Computed values

At the r2SCAN level, LiRhSbSc (space group F-43m, no. 216) shows a K0 of 117 GPa.
According to HSE06, CsGeN (space group P4/nmm) has a V/N of 35.6 A^3/atom.
At the PBEsol level, Co3Si5Ta (space group Imm2, no. 44) shows a V/N of 13.4 A^3/atom.
According to PET-MAD-S 1.6 (machine-learned potential), MoNb11 (space group Immm, no. 71) has a formation enthalpy of -0.02 eV per atom.
At the MACE-MPA-0 (machine-learned potential) level, CuInSb (space group I4mm, no. 107) shows a formation enthalpy of 0.15 eV per atom.
According to HSE06, InPSeZn (space group R3m, no. 160) has a conduction-band effective mass of 0.11 m_e.
According to rVV10, AgH4C2N3O2 (space group P21/c) has a conduction-band effective mass of 1.55 m_e.
At the r2SCAN level, CrHgO2 (space group R-3m, no. 166) (moments aligned in the same direction) shows a calculated energy band gap of 0.00 eV.
According to PBEsol, Ag8Ta (space group I4/mmm, no. 139) (pressurized to 4 GPa) has a density of states within about 0.2 eV of the Fermi energy of 0.388 states/eV per atom.
At the SG4 level, GeSi5 (space group C222) (+1.5% biaxial strain in the (001) plane) shows a V/N of 20.6 A^3/atom.
According to WC, FeIrTi2 (space group P4/mmm, no. 123) has a V/N of 13.6 A^3/atom.
According to HSE12s, CdHf2Mo (space group P4/mmm, no. 123) (at the lattice parameters of Hf2MoIn) has a calculated energy band gap of 0.00 eV.
At the MACE-MPA-0 (machine-learned potential) level, Cu2In (space group I4/mmm, no. 139) shows a formation enthalpy of 0.04 eV per atom. In experiments on Cu2In (η, P63/mmc), the formation enthalpy is -0.0829 eV/atom.
At the PET-OMat-S (machine-learned potential) level, ordered InTe0.5S0.5 (space group Ima2, no. 46) (+2.4% (001) biaxial strain) shows a V/N of 31.7 A^3/atom.
At the r²SCAN+rVV10 level, WAl8 (space group I4/mmm) shows a V/N of 15.6 A^3/atom.
According to SCAN+rVV10, STaTe3Zr (space group P3m1, no. 156) (-1.5% (0001) biaxial strain) has a density of states within about 0.2 eV of the Fermi energy of 0.601 states/eV per atom and a mean in-plane normal stress in the tension-positive convention of -1.464 GPa.
According to HSE06, Cu2KRb3Sb2 (space group Pm, no. 6) has a formation enthalpy of -0.39 eV per atom.
At the HSE06 level, Al2As2Ca (space group R-3m, no. 166) (+3.6% shear, axes [1-100] and [11-20]) shows a calculated minimum direct energy gap of 1.554 eV, a ΔE vs. the undeformed cell of 4.776 meV/atom and a stress in shear of 1.829 GPa.
At the LDA (VWN) level, HgSeSnTe (space group Amm2, no. 38) (at the lattice parameters of PbSnSeTe) shows a density of states within about 0.2 eV of the Fermi energy of 0.541 states/eV per atom and a mean carrier speed at the Fermi energy of 4.771 10⁵ m/s.
At the r²SCAN+rVV10 level, SSe5TiV2 (space group P3m1, no. 156) shows a formation enthalpy of -1.03 eV per atom.
According to PET-OMat-S+D3(BJ) (machine-learned potential), HfLaNO2 (space group I212121, no. 24) (pressurized to 2.5 GPa) has a relative enthalpy ΔH vs. the Pmma polymorph of -128.0 meV/atom.
According to MACE-MPA-0 (machine-learned potential), HfLi4Na4O8Zr (space group P-1, no. 2) has a K0 of 64 GPa.
At the PET-OMAD-S (machine-learned potential) level, Nb3Pt4 (space group I4/mmm, no. 139) shows an isotropic shear modulus μ (Hill approximation) of 59.35 GPa, an aggregate Young's modulus Y (VRH) of 163.7 GPa, an elastic tensor component C11 of 268.9 GPa, an elastic tensor component C12 of 256.5 GPa, an elastic tensor component C13 of 147.2 GPa and an elastic tensor component C33 of 386.8 GPa.
According to r2SCAN, Cl6CsRe (space group R-3m, no. 166) (pressurized to 2 GPa) has a cell length a of 6.579 Å, a length of lattice vector c of 17.77 Å, a ρ of 3.977 g cm⁻³, an average nearest-neighbour interatomic distance of 2.479 Å, a distance from chlorine to the closest atom in its first coordination shell of 2.308 Å and a longest center-to-vertex distance in the Cl coordination polyhedron of 2.308 Å.